{"compound": "spinel cobalt rhodite", "method": "r²SCAN+U", "mean onsite force constant of the cobalt atoms [N/m]": 166, "mean onsite force constant of the rhodium atoms [N/m]": 510, "mean onsite force constant of the oxygen atoms [N/m]": 240}
{"compound": "Bi3Ga5O12", "space_group": "Ia-3d, no. 230", "method": "DFT (r2SCAN)", "mean onsite force constant of the bismuth atoms [N/m]": 163, "mean onsite force constant of the gallium atoms [N/m]": 304, "mean onsite force constant of the oxygen atoms [N/m]": 191}
{"compound": "CaRh2Ge2", "space_group": "I4/mmm, no. 139", "method": "DFT (r2SCAN)", "mean onsite force constant of the calcium atoms [N/m]": 62, "mean onsite force constant of the rhodium atoms [N/m]": 201, "mean onsite force constant of the germanium atoms [N/m]": 176}
{"compound": "Sr2ZnGe2O7", "space_group": "P-421m", "method": "DFT (r2SCAN)", "mean onsite force constant of the strontium atoms [N/m]": 100, "mean onsite force constant of the zinc atoms [N/m]": 200, "mean onsite force constant of the germanium atoms [N/m]": 601, "mean onsite force constant of the oxygen atoms [N/m]": 238}
{"compound": "LaSnF7", "space_group": "P21/c, no. 14", "method": "DFT (r2SCAN)", "mean onsite force constant of the lanthanum atoms [N/m]": 227, "mean onsite force constant of the tin atoms [N/m]": 572, "mean onsite force constant of the fluorine atoms [N/m]": 119}
{"compound": "botallackite (tribasic copper chloride)", "method": "r²SCAN+rVV10", "mean onsite force constant of the copper atoms [N/m]": 218, "mean onsite force constant of the oxygen atoms [N/m]": 409, "mean onsite force constant of the hydrogen atoms [N/m]": 260, "mean onsite force constant of the chlorine atoms [N/m]": 43}
{"compound": "Al10Ge2O19", "space_group": "Cmc21, no. 36", "method": "DFT (r2SCAN)", "mean onsite force constant of the aluminum atoms [N/m]": 400, "mean onsite force constant of the germanium atoms [N/m]": 553, "mean onsite force constant of the oxygen atoms [N/m]": 312}
{"compound": "Ru5Si3", "space_group": "Pbam, no. 55", "method": "DFT (r2SCAN)", "mean onsite force constant of the ruthenium atoms [N/m]": 233, "mean onsite force constant of the silicon atoms [N/m]": 158}
{"compound": "Hg3VS2F6", "space_group": "C2/m", "method": "r²SCAN+U+rVV10", "mean onsite force constant of the mercury atoms [N/m]": 133, "mean onsite force constant of the vanadium atoms [N/m]": 505, "mean onsite force constant of the sulfur atoms [N/m]": 176, "mean onsite force constant of the fluorine atoms [N/m]": 118}
{"compound": "Ba2FeAs2O6", "space_group": "C2/m, no. 12", "method": "r²SCAN+U", "mean onsite force constant of the barium atoms [N/m]": 98, "mean onsite force constant of the iron atoms [N/m]": 131, "mean onsite force constant of the arsenic atoms [N/m]": 438, "mean onsite force constant of the oxygen atoms [N/m]": 178}
{"compound": "KInBr3", "space_group": "P-3", "method": "r²SCAN+rVV10", "mean onsite force constant of the potassium atoms [N/m]": 24, "mean onsite force constant of the indium atoms [N/m]": 132, "mean onsite force constant of the bromine atoms [N/m]": 54}
{"compound": "Ba2TmCu3O6", "space_group": "P4/mmm", "method": "DFT (r2SCAN)", "mean onsite force constant of the barium atoms [N/m]": 94, "mean onsite force constant of the thulium atoms [N/m]": 164, "mean onsite force constant of the copper atoms [N/m]": 229, "mean onsite force constant of the oxygen atoms [N/m]": 152}
{"compound": "indium(I) iodide", "space_group": "Cmcm, no. 63", "method": "r²SCAN+rVV10", "mean onsite force constant of the indium atoms [N/m]": 21, "mean onsite force constant of the iodine atoms [N/m]": 30}
{"compound": "YbGa", "space_group": "Pm-3m, no. 221", "method": "DFT (r2SCAN)", "mean onsite force constant of the ytterbium atoms [N/m]": 73, "mean onsite force constant of the gallium atoms [N/m]": 60}
{"compound": "Co2HfAl", "space_group": "Fm-3m", "method": "DFT (r2SCAN)", "mean onsite force constant of the cobalt atoms [N/m]": 152, "mean onsite force constant of the hafnium atoms [N/m]": 247, "mean onsite force constant of the aluminum atoms [N/m]": 143}
{"compound": "SrTeO3·H2O", "space_group": "P21/c, no. 14", "method": "r²SCAN+rVV10", "mean onsite force constant of the strontium atoms [N/m]": 119, "mean onsite force constant of the hydrogen atoms [N/m]": 234, "mean onsite force constant of the tellurium atoms [N/m]": 528, "mean onsite force constant of the oxygen atoms [N/m]": 277}
{"compound": "Ba3SrBiO6", "space_group": "R-3, no. 148", "method": "DFT (r2SCAN)", "mean onsite force constant of the barium atoms [N/m]": 91, "mean onsite force constant of the strontium atoms [N/m]": 142, "mean onsite force constant of the bismuth atoms [N/m]": 321, "mean onsite force constant of the oxygen atoms [N/m]": 94}
{"compound": "Ca3Al2As4", "space_group": "Pnnm, no. 58", "method": "DFT (r2SCAN)", "mean onsite force constant of the calcium atoms [N/m]": 77, "mean onsite force constant of the aluminum atoms [N/m]": 133, "mean onsite force constant of the arsenic atoms [N/m]": 122}
{"compound": "MnPd2O6", "space_group": "P-31m", "method": "r²SCAN+rVV10", "mean onsite force constant of the manganese atoms [N/m]": 391, "mean onsite force constant of the palladium atoms [N/m]": 611, "mean onsite force constant of the oxygen atoms [N/m]": 246}
{"compound": "Ba3AlAs3", "space_group": "Cmce, no. 64", "method": "r²SCAN+rVV10", "mean onsite force constant of the barium atoms [N/m]": 59, "mean onsite force constant of the aluminum atoms [N/m]": 135, "mean onsite force constant of the arsenic atoms [N/m]": 84}
{"compound": "LiScSe2", "space_group": "R-3m", "method": "DFT (r2SCAN)", "mean onsite force constant of the lithium atoms [N/m]": 17, "mean onsite force constant of the scandium atoms [N/m]": 116, "mean onsite force constant of the selenium atoms [N/m]": 97}
{"compound": "double perovskite barium magnesium tungstate", "method": "DFT (r2SCAN)", "mean onsite force constant of the barium atoms [N/m]": 120, "mean onsite force constant of the magnesium atoms [N/m]": 135, "mean onsite force constant of the tungsten atoms [N/m]": 624, "mean onsite force constant of the oxygen atoms [N/m]": 195}
{"compound": "Cu2MoSe4", "space_group": "P-42m", "method": "r²SCAN+rVV10", "mean onsite force constant of the copper atoms [N/m]": 103, "mean onsite force constant of the molybdenum atoms [N/m]": 406, "mean onsite force constant of the selenium atoms [N/m]": 150}
{"compound": "Y2MnS4", "space_group": "Fd-3m", "method": "DFT (r2SCAN)", "mean onsite force constant of the yttrium atoms [N/m]": 144, "mean onsite force constant of the manganese atoms [N/m]": 83, "mean onsite force constant of the sulfur atoms [N/m]": 107}